Computed values

optB88-vdW//rev-vdW-DF2 run on CH3CH2OH* → CH3CHOH* + H* on Ir(111) with 2.5 Me-amd per nm², 1.61 nm² cell, Me-amd: N,N'-dimethylacetamidinate (remark: the same calculation in rev-vdW-DF2 missed its lab check on clean surfaces' barriers; any barrier to entering the layer is left out) finished: transition-state energy relative to the gas-phase reactant = 0.02 eV
r2SCAN+rVV10//rev-vdW-DF2 run on the reaction HCl* → Cl* + H* on Si-terminated NbSi2(10-12) precovered with 9.1 Cl per nm², 1.53 nm² cell (remark: the same calculation in rev-vdW-DF2 missed its lab check on clean surfaces' barriers; the layer has a lower arrangement that the search missed; the surface itself rearranges; counts from the reactant's rearranged layer; the search may have missed a lower arrangement of the layer; may include a further rebuilding of the surface) finished: transition-state energy relative to the gas-phase reactant = 0.74 eV
RPBE//rev-vdW-DF2 run on surface reaction H2O_ads → OH_ads + H_ads on Ru(0001) with 9.8 × 10¹⁴ cm⁻² of preadsorbed CO, supercell area of 1.02 nm² (remark: any barrier to entering the layer is left out) finished: transition-state energy relative to the gas-phase reactant = 1.16 eV
RPBE//rev-vdW-DF2 run on decomposition of adsorbed SiH(CH3)3 to adsorbed SiH(CH3)2 and CH3 over the molybdenum (110) surface with 7.1 preadsorbed CH3 per square nanometer, supercell area of 1.12 nm² (remark: the layer rearranges into a higher form than its reference, and a lower one may exist; only an estimate, as no saddle converged) finished: transition-state energy relative to the gas-phase reactant = 3.81 eV, coverage-induced shift of the transition-state energy from its clean-surface value, both relative to the gas phase = 2.18 eV